First-principles data

| Crystal | Symmetry | Case | Functional | Remark | Result |
|---|---|---|---|---|---|
| electron-impact cracking of HfFCl$_2$ gas to HfCl$_2$⁺ + F + 2e⁻ | - | - | r2SCAN-D4//ωB97X-D3(BJ) | not checked against measurements | thermodynamic threshold (T = 0 K) 14.36 eV |
| rutile TiO2 | P42/mnm | interstitial H next to interstitial H, charge +1, spin 1/2, about C1 symmetry, nucleus: O with 3 Ti at 1.89 to 2.04 Å, 2.04 Å from the atom with the most spin | HSE06 | this charge is never the stable one | smallest-magnitude principal value of the ¹⁷O hyperfine tensor 0.82 MHz; intermediate-magnitude principal value of the ¹⁷O hyperfine tensor 7.26 MHz; oxygen-17 hyperfine interaction tensor eigenvalue farthest from zero 8.68 MHz; core spin-polarisation contribution to A$_{iso}$(¹⁷O) -1.14 MHz |